When a thermal ALD NiSi film deposited on the nickel/silicon-terminated (111) face of NiSi by pulsing Ni(Me-amd)2 first and SiH2Cl2 second (doses: 10 Pa for 2 s then 100 Pa for 10 s, with 5 s purges, Me-amd: N,N'-dimethylacetamidinate) is calculated with a mean-field microkinetic model on optB88-vdW//rev-vdW-DF2 (worse than guessing on published processes) (remark: this model missed its lab check; growth from the precursor alone may be false; the precursor already loosens a ligand as it lands; the model has no sink for the precursor's carbon, so any that stays limits growth; unlimited, CVD-like growth from an endless supply of gas, off the film's composition, with solid C favoured), the net Ni GPC at 300 °C is 1.7 atoms/nm².